compound  case  method  remark  result
equilibrium in water between reactants [Ge(C2H3O2)(OH)4]⁻ + C2H4O2 and products [Ge(C2H3O2)2(OH)3]⁻ + H2O  ligand, in any protonation state: acetate  ωB97M-V/SMD//B3LYP-D4 with no outer waters  not checked against measurements, and ωB97M-V/SMD's mean absolute error on binding constants is 9.3 log units  log10 of the equilibrium constant at 25 °C -0.3; standard Gibbs energy of reaction at 25 °C 1.7 kJ/mol
aqueous equilibrium [Ge(OH)5]⁻ + C2H5NO2 ⇌ [Ge(C2H3NO2)(OH)3]⁻ + 2 H2O  ligand, in any protonation state: acetohydroxamate  r2SCAN-D4/SMD//B3LYP-D4 with no outer waters  not checked against measurements, and ωB97M-V/SMD's mean absolute error on binding constants is 9.3 log units  log10 of the equilibrium constant at 25 °C 5.8